Simulation summary

CoC4N2H4Cl2, neutral antisite C on the Cl sublattice in a sheet, supercell of 26 atoms; r²SCAN (remark: doubtful); calculated largest spacing between adjacent energy levels near the Fermi level: 0.949 eV; calculated gap between the highest occupied and lowest unoccupied levels: 0.949 eV
LaScCuNi3 (P3m1); BEEF-vdW; density of states within about 0.4 eV of the Fermi energy: 0.835 states/eV per atom; E_mix (ref. LaScCu4 and LaScNi4, both P6/mmm): -1.638 meV atom⁻¹
orthorhombic Ti2NbRuAl4 (Pmmm, #47), W-for-Nb substitution, 1 of 4 replaced; GGA-PBEsol; substitution energy E_sub: 0.67 eV
monoclinic FrCsH2O2 (Cm, #8); r²SCAN; volume: 19.3 Å³/atom
monoclinic Ta2Re3W2 (Cm, #8); GGA-PBEsol; density of states within about 0.4 eV of the Fermi energy: 0.603 states/eV per atom; E_mix (ref. Ta2W5 and Ta2Re5, both C2/m): -44.67 meV atom⁻¹
Nb2Cr3Al (R-3m), neutral Nb-on-Cr antisite, 24-atom cell, from the pure elements; GGA-PBEsol; energy of formation: 0.68 eV
tetragonal Ca2Pt3InGa4 (P-4m2, #115), neutral Pt vacancy (8-fold site), 30-atom host supercell, chemical potentials taken from the elemental phases; PET-OMat-S (machine-learned potential); energy of formation: 1.69 eV
Ti3Ru4Al (I4/mmm); r²SCAN+D3(BJ)-ATM; volume: 14.0 Å³/atom
monoclinic alumina (110) (C2/c, #15), 9.3 Å slab; sX-LDA; valence band maximum below the vacuum level: 9.19 eV
hexagonal ZrRh3Ge2 (10-10) (P63/mmc, #194), 7.3 Å slab; r²SCAN; calculated band gap: 0.00 eV
monoclinic Cu2Al2S3Se (C2, #5), Co-for-Cu substitution, 1 of 8 replaced; TASK; net μ_spin per cell: 2 μB; largest local spin magnetic moment μ_spin: 1.899 μB
orthorhombic Zr4AgAu3Zn8 (Imm2, #44); SG4; density of states within about 0.4 eV of the Fermi energy: 0.483 states/eV per atom
tetragonal YCoSb2 (P4/nmm, #129); GGA-PBEsol; ΔH_f: -0.65 eV/atom
pyrite platinum pernitride, Mn-for-Pt substitution, Mn doping level: 12.5%; r²SCAN; net μ_spin per cell: 3 μB; largest local spin magnetic moment μ_spin: 3.043 μB
hexagonal Nb2Mn3Rh (P63/mmc, #194), Cu-for-Rh substitution, 1 of 6 replaced; r²SCAN+SOC; substitution energy E_sub: 0.89 eV
orthorhombic Rh2AgZn3 (Cmmm, #65); GGA-PBEsol; density of states within about 0.4 eV of the Fermi energy: 0.236 states/eV per atom